{"compound": "BaNiGa", "space_group": "P21/c", "method": "r²SCAN", "interband ε2 (3 eV)": 8.7, "interband ε2 (5 eV)": 4.5}
{"compound": "hexagonal Ti6MoGa", "space_group": "P-6m2, hexagonal", "method": "r²SCAN", "interband ε2 (3 eV)": 18, "interband ε2 (5 eV)": 7.6}
{"compound": "hexagonal Zr6CoPd2", "space_group": "P-62m, hexagonal", "method": "r²SCAN", "interband ε2 (3 eV)": 15, "interband ε2 (5 eV)": 9.3}
{"compound": "hexagonal Zr2Fe3Sn", "space_group": "P6_3/mmc, hexagonal", "method": "r²SCAN", "interband ε2 (3 eV)": 14, "interband ε2 (5 eV)": 9.2}